At the MACE-MPA-0 (machine-learned potential) level, LaCo2Ga2 (space group I4/mmm) shows a lowest optical phonon at the zone centre (negative if imaginary) of 86.79 cm⁻¹.

According to r2SCANh, BeHF (space group I2_12_12_1) has a computed smallest direct gap of 7.728 eV.